DFT results

Formula & Space group & System & experiment & Theory & Remark & Result \\
\hline
rhombohedral K2Ba3SrCa2 intermetallic & R3m, no. 160 & - & - & DFT-LDA & doubtful: it includes the strain energy of another functional's geometry & E_form 0.15 eV/atom \\
monoclinic Sn2GeSiO8 & P2, no. 3 & Al at the Ge position, sublattice concentration 1/4 & - & r2SCAN+D3(BJ) & - & calculated widest DOS gap near the Fermi level EF 2.839 eV; calculated ε(lowest unoccupied) − ε(highest occupied) 0.000 eV \\
MnIrBr6 & C2/c & - & - & vdW-DF-cx & - & largest single-site spin moment (m_max) 3.802 Bohr magnetons \\
Mg2GeSiO6 & R3 & neutral Mg vacancy (site 1 of 2), 40-atom cell & - & HSEsol & - & calculated widest DOS gap near the Fermi level EF 5.076 eV; calculated ε(lowest unoccupied) − ε(highest occupied) 0.238 eV; total magnetization of the cell 2 Bohr magnetons; largest single-site spin moment (m_max) 0.305 Bohr magnetons \\
C54 TiSi2 & Fddd & (010) surface, 8.2 Å film & - & GGA-PBEsol & - & N(E) within ~0.2 eV of EF 0.542 states/eV per atom \\
orthorhombic sodium telluride (Na2Te) & Pnma, no. 62 & - & Na2Te (Fm-3m): density 2.9 g/cm³ & GGA-PBE & - & lattice parameter along the a axis 7.951 Å; b 4.802 Å; lattice parameter c 9.389 Å; D_calc 3.216 g/cc; mean nearest-neighbour distance 3.122 Å; minimum atomic pair distance r_min 3.070 Å \\
cubic Li3Au intermetallic & Fm-3m, no. 225 & neutral Li monovacancy (next to 4 Au and 4 Li), Au-rich limit, 32-atom supercell & - & PBE+D3 & doubtful: it includes the strain energy of another functional's geometry & E_f 0.10 eV \\
MoSeTe & P3m1 & sheet, 1 layer & - & HSE06 hybrid DFT & - & calculated band gap Eg 1.88 eV \\
tetragonal ordered In0.6Ga0.4 & I4/mmm, no. 139 & - & - & PET-OMat-S (machine-learned potential) & - & atomic volume 24.5 Å³ per atom \\
monoclinic magnesium cadmium zinc selenide (MgCdZn8Se10) & Pm, no. 6 & - & - & DFT-LDA & doubtful: it includes the strain energy of another functional's geometry & mixing energy relative to CdZn4Se5 and MgZn4Se5 in the Cm structure -0.557 meV atom⁻¹ \\
monoclinic aluminum hafnium zirconium carbide (Al4HfZrC5) & Cm, no. 8 & Si at the Al position (site 2 of 4), sublattice concentration 1/12 & - & GGA-PBE & - & energy of substitution -1.01 eV \\
layered MoLiO2 & R-3m, no. 166 & (11-20) slab, 8.3 Å thin film & - & GGA-PBEsol & - & E_vac − EF 3.30 eV \\